Calculated properties

| formula | symmetry | system | functional | surface energy [J/m^2] |
|---|---|---|---|---|
| zinc-blende ZnS | F-43m | (110) surface, 9.5 Å film | DFT (PBEsol) | 0.54 |